Hg8 Mg2 S7 Se1 Te2 (C2) by HSE06 hybrid DFT (remark: doubtful: it includes the strain energy of another functional's geometry) -> energy of mixing ΔE_mix (reference states: MgHg4S4Te and MgHg4Se4Te, both in space group I-4m2) -4.112 meV atom⁻¹